DFT-HSE06 run on CmTaO4 (space group P2/c) finished: calculated minimum direct energy gap = 5.40 eV
DFT-r2SCAN run on LiCaYF6 (space group P-3) finished: average volume per atom = 11.4 Å³ per atom
DFT-r2SCAN run on geikielite (MgTiO3) (space group R-3) finished: modulus of elasticity in shear = 95 GPa, modulus of elasticity in tension = 242 GPa
DFT-r2SCAN run on CaRu2B2 (space group Fddd) finished: E_f = -0.40 eV/atom